Simulation summary

Ag2Cs3F9Rb (P-3m1) | r2SCAN shifted to the HSE06 gap | static index of refraction (electronic only): 2.53 | high-frequency dielectric constant ε∞: 6.38 | refractive index at 589 nm: 2.33 | birefringence Δn at long wavelengths: 0.868 | birefringence Δn at 589 nm: 3.108 | photon energy at which the direct absorption coefficient reaches 1 μm⁻¹: 1.08 eV
PrRhO3 (Pnma) | r2SCAN meta-GGA | bulk elastic modulus: 198 GPa
Ge2LaSn (P4/mmm) | r2SCAN meta-GGA (remark: metallic, and in good metals electrons carry most of the heat) | B/G: 1.90 | longitudinal elastic wave velocity (vl): 4.03 km s⁻¹ | sound velocity vT (shear mode): 2.24 km s⁻¹ | mean acoustic wave velocity: 2.50 km s⁻¹ | Debye temperature: 259 K | minimum lattice thermal conductivity κ_min: 0.57 W m⁻¹ K⁻¹
Hf2Rh3In (P-3m1) | r2SCAN meta-GGA | imaginary dielectric function ε2 (interband only) at 0.5 eV: 61 | imaginary dielectric function ε2 (interband only) at 0.75 eV: 31 | imaginary dielectric function ε2 (interband only) at 1 eV: 21 | imaginary dielectric function ε2 (interband only) at 1.25 eV: 13 | imaginary dielectric function ε2 (interband only) at 1.5 eV: 14 | imaginary dielectric function ε2 (interband only) at 2 eV: 10
AgAl3Sr2Zn4 (P-4m2) | r2SCAN meta-GGA | imaginary dielectric function ε2 (interband only) at 0.5 eV: 84 | imaginary dielectric function ε2 (interband only) at 0.75 eV: 42 | imaginary dielectric function ε2 (interband only) at 1 eV: 27 | imaginary dielectric function ε2 (interband only) at 1.25 eV: 21 | imaginary dielectric function ε2 (interband only) at 1.5 eV: 20 | imaginary dielectric function ε2 (interband only) at 2 eV: 16
BaCa2Zn2Sn2 (R-3m) | r2SCAN meta-GGA | imaginary dielectric function ε2 (interband only) at 0.5 eV: 1.8 | imaginary dielectric function ε2 (interband only) at 0.75 eV: 5.9 | imaginary dielectric function ε2 (interband only) at 1 eV: 12 | imaginary dielectric function ε2 (interband only) at 1.25 eV: 19 | imaginary dielectric function ε2 (interband only) at 1.5 eV: 17 | imaginary dielectric function ε2 (interband only) at 2 eV: 25
Bi3Br7Se (P3m1) | r2SCAN+rVV10 shifted to the HSE06 gap | static index of refraction (electronic only): 2.44 | high-frequency dielectric constant ε∞: 5.96 | refractive index at 589 nm: 2.63 | birefringence Δn at long wavelengths: 0.086 | birefringence Δn at 589 nm: 0.114 | V-number: 9.6
CaGeO6Se (P312) | r2SCAN meta-GGA | shear modulus μ: 69.0 GPa | E-modulus: 175 GPa | Poisson's ratio: 0.27 | density ρ: 4.58 g cm⁻³ | inverse volume compressibility: 118 GPa | A^U: 1.1
AgCaP (P2_1/m) | r2SCAN shifted to the HSE06 gap | static index of refraction (electronic only): 3.39 | high-frequency dielectric constant ε∞: 11.5 | refractive index at 589 nm: 3.88 | birefringence Δn at long wavelengths: 0.116 | birefringence Δn at 589 nm: 0.845 | photon energy at which the direct absorption coefficient reaches 1 μm⁻¹: 1.01 eV
Ba2AgCo3F12 (C2/m) | r2SCAN+U | Vzz at the Ag nucleus: 3.80 ×10²¹ V/m² | asymmetry parameter η of the Ag EFG tensor: 0.28 | Vzz at the Ba nucleus: 7.83 ×10²¹ V/m² | asymmetry parameter η of the Ba EFG tensor: 0.36 | absolute value of the nuclear quadrupole coupling constant of barium: 44.7 MHz | max. NQR freq. (Ba): 22.8 MHz
BBiPd4 (C2/c) | r2SCAN meta-GGA | calculated E_gap: 0.00 eV
Cl6CrSrTl (P-31c) | r2SCAN+U+rVV10 | density-of-states mass of conduction electrons: 5.8 m₀ | effective density of states in the conduction band at 300 K: 3.5e+20 cm^-3 | energy of the next same-spin conduction band above the lowest conduction band: 0.00 eV | effective mass of a hole (m*h): 0.79 m₀ | DOS effective mass m*_DOS (holes): 0.75 m₀ | effective valence band density of states (300 K): 1.6e+19 cm^-3